Computed values

Formula  Space group  Case  Method  Remark  Result
NbWS3Se  -  neutral Se-on-S antisite (site 2 of 3) in a sheet, 36-atom cell  rev-vdW-DF2  -  density of states within about 0.4 eV of the Fermi energy 0.434 states/eV per atom
Ag<sub>4</sub>Cu<sub>5</sub>  Cm, #8  -  DFT-r2SCAN  -  density of states within about 0.4 eV of the Fermi energy 0.283 states/eV per atom
BaSrGe3  C2/c  Sn substituting for Ge (site 2 of 3), 1 in 18  DFT-PBEsol  -  density of states within about 0.4 eV of the Fermi energy 0.478 states/eV per atom
MnIrPtGa  I-4m2, #119  Cd<sub>Ga</sub> defect, 1/8 substitution  DFT-PBEsol  -  density of states within about 0.4 eV of the Fermi energy 0.336 states/eV per atom; spin polarization around the Fermi energy -6.26 %; total spin moment per cell 0.320 μB; largest local magnetic moment (spin contribution) 3.530 μB
Ni2CuAl4  C2/m  Pd substituting for Ni (site 2 of 2), 12.5% Pd  DFT-r2SCAN  -  density of states within about 0.4 eV of the Fermi energy 0.288 states/eV per atom
MgYPd5P2  P4/mmm  neutral Pd vacancy (14-fold site), 36-atom cell  TM  -  density of states within about 0.4 eV of the Fermi energy 0.299 states/eV per atom
InPd2SnBi  C2/m  -  SOGGA  -  density of states within about 0.4 eV of the Fermi energy 0.408 states/eV per atom
Hf4Zr4CN7  Cm  neutral O interstitial, 48-atom cell  HISS  -  density of states within about 0.4 eV of the Fermi energy 0.226 states/eV per atom
Ni<sub>6</sub>In<sub>2</sub>C  Fm-3m, #225  -  TM  -  density of states within about 0.4 eV of the Fermi energy 0.529 states/eV per atom
monoclinic WP<sub>2</sub>  -  N<sub>P</sub> defect (6-fold site), 1/24 substitution  DFT-HSE06  -  density of states within about 0.4 eV of the Fermi energy 0.213 states/eV per atom
ordered W<sub>0.875</sub>Mo<sub>0.125</sub>N  P2, #3  neutral Mo<sub>W</sub> defect (site 3 of 4), 32-atom supercell  r2SCAN+SOC  -  density of states within about 0.4 eV of the Fermi energy 0.514 states/eV per atom
CaPtGe  P31m, #157  Si<sub>Ge</sub> defect, 1/9 substitution  DFT-PBEsol  -  density of states within about 0.4 eV of the Fermi energy 0.444 states/eV per atom
RuBiAs  P2<sub>1</sub>/c, #14  -  vdW-DF2  -  density of states within about 0.4 eV of the Fermi energy 0.674 states/eV per atom
Ir<sub>2</sub>AuZn<sub>3</sub>  P4/mmm, #123  Al<sub>Zn</sub> defect (next to 4 Au, 4 Ir and 6 Zn), 1/12 substitution  DFT-r2SCAN  doubtful  density of states within about 0.4 eV of the Fermi energy 0.243 states/eV per atom
Pd<sub>8</sub>Si<sub>2</sub>S  P-1, #2  neutral V<sub>Pd</sub> defect (13-fold site), 33-atom supercell  vdW-DF2  -  density of states within about 0.4 eV of the Fermi energy 0.414 states/eV per atom
Mo<sub>3</sub>N<sub>2</sub>  R-3m, #166  P<sub>N</sub> defect, 1/14 substitution  DFT-HSE06  -  density of states within about 0.4 eV of the Fermi energy 0.389 states/eV per atom